Simulation summary

1. the gas-phase ligand exchange Pt(CH2CHCH2)2 + Si2H6 → PtH(CH2CHCH2) + CH2CHCH2SiH2SiH3: ωB97X-D3(BJ) r(Pt–C) of the reacting bond in the first reactant 2.11 Å, BO_Mayer(Pt–C) of the reacting bond in reactant 1 1.77, Pt Hirshfeld charge (first reactant) 0.27 e, bond distance d(Si–H) (reactant 2, reacting bond) 1.49 Å, Mayer bond index for the Si-H bond that reacts in the second reactant 0.95, Hirshfeld atomic charge of Si at the reaction center in reactant 2 0.2 e
2. the transition state of the gas-phase protolysis Pt(CH3)I(CO)2 + HI → PtI2(CO)2 + CH4, singlet path: ωB97X-D3(BJ) distance between the Pt and C atoms of the bond being broken 2.24 Å, Pt-C Mayer bond order (breaking bond) 0.57, distance between the H and I atoms of the bond being broken 2.04 Å, H-I Mayer bond order (breaking bond) 0.48, bond-forming Pt···I distance 2.95 Å, BO_Mayer(Pt–I) of the forming bond 0.29
3. gas-phase protolysis Pt(CH3)CpI2 + HI → PtCpI3 + CH4: ωB97X-D3(BJ) r(Pt–C) of the reacting bond in the first reactant 2.06 Å, BO_Mayer(Pt–C) of the reacting bond in reactant 1 0.90, Pt Hirshfeld charge (first reactant) 0.41 e, bond distance d(H–I) (reactant 2, reacting bond) 1.61 Å, Mayer bond index for the H-I bond that reacts in the second reactant 0.99
4. intermediate in the gas-phase formation of PtH(CH2CHCH2) and GeH3CH2CHCH2 from Pt(CH2CHCH2)2 and GeH4 via ligand exchange, singlet, whose only reacting bonds are the old Pt-C and the new Pt-H: ωB97X-D3(BJ) Pt–C distance (bond broken in the reaction) 2.17 Å, Mayer bond order of the reaction's scissile Pt–C bond 1.52, Ge–H distance (bond broken in the reaction) 2.56 Å, Mayer bond order of the reaction's scissile Ge–H bond 0.11, r(Pt–H) for the bond made in the reaction 1.58 Å, Mayer bond order of the Pt–H bond formed in the reaction 0.79